First-principles data

According to r2SCAN meta-GGA, Si in Fd-3m ((001)[110] shear loading, all other σij = 0) (remark: not checked against measurements) has an engineering shear strain γ at the ideal shear strength of 28 %.
According to DFT (PBEsol), Al in Fm-3m (in shear on (110) along [1-10], other stresses relaxed) (remark: not checked against measurements; in r2SCAN an instability sets in before the peak) has an engineering shear strain γ at the ideal shear strength of 21 %.